Simulation summary

Ni thermal ALD on Ni(111) with Ni(CO)₄ as the precursor and O₃ as the co-reactant, doses: 10 Pa for 2 s then 100 Pa for 10 s, with 5 s purges by a mean-field microkinetic model on r²SCAN+rVV10//rev-vdW-DF2 (worse than guessing on published processes) (remark: this model missed its lab check; the growth of metal is probably false, as such processes give oxides; the model has no sink for the precursor's carbon, so any that stays limits growth; saturation is unsure, as dense layers rebuild the surface) => ALD window lower temperature limit, 50–400 °C scan 100 °C